Simulation summary

According to r2SCAN, a (10-1) slab of monoclinic La2SiO5 (against: GaAs) has a semilocal ionisation energy of 6.21 eV and a semilocal electron affinity of 1.10 eV. At the r2SCAN+rVV10 level, a (100) slab of Pt4Br5F11 [P1, #1] (remark: from the mean of two unlike faces) shows a semilocal ionisation energy of 7.84 eV and a semilocal electron affinity of 6.48 eV. According to r2SCAN, a (10-14) slab of KScO2 [R-3m, #166] has a semilocal ionisation energy of 4.29 eV and a semilocal electron affinity of 0.10 eV. At the r2SCAN+rVV10 level, the (001) surface of GeAsS3F [C2/m] (remark: about 2.7 eV less on a face of like energy) shows a semilocal ionisation energy of 7.82 eV and a semilocal electron affinity of 5.46 eV. At the r2SCAN+rVV10 level, a (0001) slab of Li2VF6 [R-3, #148] shows a semilocal ionisation energy of 7.52 eV and a semilocal electron affinity of 7.19 eV. At the r2SCAN+rVV10 level, the (101) surface of Mg3WN4 [I-42m] (remark: about 2.0 eV more on a face of like energy) shows a semilocal ionisation energy of 4.43 eV and a semilocal electron affinity of 1.01 eV. At the r2SCAN level, the (10-2) surface of BaZn(PO4)F [P21/c] shows a semilocal ionisation energy of 6.76 eV and a semilocal electron affinity of 1.90 eV. At the r2SCAN+rVV10 level, the (3-1-21) surface of UB6O12 [R-3] (remark: about 1.4 eV less on a face of like energy) shows a semilocal ionisation energy of 8.90 eV and a semilocal electron affinity of 6.66 eV. At the r2SCAN+rVV10 level, the (100) surface of NiGaF7 [P21/c] (remark: the crystal distorts in a learned potential) shows a semilocal ionisation energy of 10.66 eV and a semilocal electron affinity of 10.31 eV. At the r2SCAN+rVV10 level, a (0001) slab of Cr2HfO8 [P-3m1, #164] shows a semilocal ionisation energy of 8.85 eV and a semilocal electron affinity of 6.50 eV. According to r2SCAN, a (100) slab of RbNb3O7(O2) [C2/m, #12] has a semilocal ionisation energy of 4.72 eV and a semilocal electron affinity of 2.18 eV. According to r2SCAN+rVV10, the (001) surface of Zn4Se3Cl2 [I-4m2] has a semilocal ionisation energy of 6.75 eV and a semilocal electron affinity of 4.44 eV.